Task: estimate the PBE0-D3(BJ)//ωB97X-D3(BJ) result for the gas-phase dissociative ionization e⁻ + LaHEt2 → LaHEt⁺ + C2H5 + 2 e⁻ (remark: not checked against measurements).
Answer: thermochemical threshold energy at 0 K 7.68 eV

Task: estimate the ωB97M-V//ωB97X-D3(BJ) result for the gas-phase dissociative ionization e⁻ + InH2(NEtMe) → InH2 + NEtMe⁺ (rearranged) + 2 e⁻ (remark: not checked against measurements).
Answer: thermochemical threshold energy at 0 K 7.86 eV

Q: What does ωB97M-V//ωB97X-D3(BJ) give for the gas-phase dissociative ionization e⁻ + GeH2(PMe3) → GeH(PMe3) + H⁺ + 2 e⁻ (remark: not checked against measurements)?
A: The thermochemical threshold energy at 0 K is 16.41 eV.

Q: What does r2SCAN-D4//ωB97X-D3(BJ) give for the loss of F⁻ from MoOF2 on gas-phase electron attachment to leave neutral MoOF (remark: not checked against measurements)?
A: The thermochemical threshold energy at 0 K is 2.32 eV.

Task: estimate the r2SCAN-D4//ωB97X-D3(BJ) result for the gas-phase dissociative ionization e⁻ + SnMe3(CH2SiMe3) → SnMe2(CH2SiMe3)⁺ + CH3 + 2 e⁻ (remark: not checked against measurements).
Answer: thermochemical threshold energy at 0 K 8.71 eV

Q: What does CCSD(T)//ωB97X-D3(BJ) give for the gas-phase dissociative ionization e⁻ + CCl2I → CClI + Cl⁺ + 2 e⁻ (remark: not checked against measurements)?
A: The thermochemical threshold energy at 0 K is 15.80 eV.

Task: estimate the r2SCAN-D4//ωB97X-D3(BJ) result for the gas-phase ion-pair formation e⁻ + SiH(NMe2) → Si(NMe2)⁺ + H⁻ + e⁻ (remark: not checked against measurements).
Answer: thermochemical threshold energy at 0 K 8.97 eV

Task: estimate the ωB97M-V//ωB97X-D3(BJ) result for the gas-phase dissociative ionization e⁻ + ZnH(hmds) → ZnH⁺ + hmds + 2 e⁻ (hmds: bis(trimethylsilyl)amido) (remark: not checked against measurements).
Answer: thermochemical threshold energy at 0 K 11.85 eV

Q: What does r2SCAN-D4//ωB97X-D3(BJ) give for the gas-phase dissociative ionization e⁻ + NtBu → tBu⁺ + N + 2 e⁻ (parent molecule: tert-butylnitrene) (remark: not checked against measurements)?
A: The thermochemical threshold energy at 0 K is 9.73 eV.

Task: estimate the B2GP-PLYP-D3(BJ)//ωB97X-D3(BJ) result for the gas-phase dissociative electron attachment e⁻ + Mo(NtBu)2 → Mo(NtBu)⁻ + NtBu (remark: not checked against measurements; a ground state's spin is unsure; spin-contaminated).
Answer: thermochemical threshold energy at 0 K 4.50 eV

Task: estimate the ωB97M-V//ωB97X-D3(BJ) result for the gas-phase dissociative ionization e⁻ + ZrCpH3 → ZrCpH2⁺ + H + 2 e⁻ (remark: not checked against measurements).
Answer: thermochemical threshold energy at 0 K 9.39 eV

Task: estimate the r2SCAN-D4//ωB97X-D3(BJ) result for the gas-phase dissociative ionization e⁻ + SbH2(NH2) → SbH(NH2)⁺ + H + 2 e⁻ (remark: not checked against measurements).
Answer: thermochemical threshold energy at 0 K 9.93 eV

Task: estimate the B2GP-PLYP-D3(BJ)//ωB97X-D3(BJ) result for the gas-phase DEA pathway of Co(SiCl3)(CO)3 with Co(CO)3⁻ as the ionic fragment and SiCl3 as the neutral fragment (remark: not checked against measurements; the double hybrid and the other functionals disagree).
Answer: thermochemical threshold energy at 0 K -1.04 eV

Task: estimate the PBE0-D3(BJ)//ωB97X-D3(BJ) result for the gas-phase electron–RuF2(OH) collision process yielding the RuF(OH)⁺ fragment ion, a neutral F atom and 2 free electrons (remark: not checked against measurements; a ground state's spin is unsure).
Answer: thermochemical threshold energy at 0 K 12.92 eV

Q: What does r2SCAN-D4//ωB97X-D3(BJ) give for the gas-phase dissociative ionization e⁻ + GaMe3(PH3) → GaMe2(PH3) + CH3⁺ + 2 e⁻ (remark: not checked against measurements)?
A: The thermochemical threshold energy at 0 K is 13.06 eV.

Task: estimate the r2SCAN-D4//ωB97X-D3(BJ) result for the gas-phase dissociative ionization e⁻ + SiBr(NMe2) → SiBr + NMe2⁺ + 2 e⁻ (remark: not checked against measurements; a ground state's spin is unsure; the ion is taken intact, though it has a lower isomer).
Answer: thermochemical threshold energy at 0 K 12.36 eV